Calculated properties

Within HSE06, interstitial Na in NaLuS2 (R-3m) is found to have a transition level above valence band (+1/0) of 3.23 eV and a transition level below conduction band (+1/0) of 0.05 eV. Within PBE0, substitutional aluminum on the boron site in hexagonal BN (remark: some electrons of Al_B(-2) may be the host's own) is found to have a metastable transition level above valence band (-1/-2) of 5.53 eV.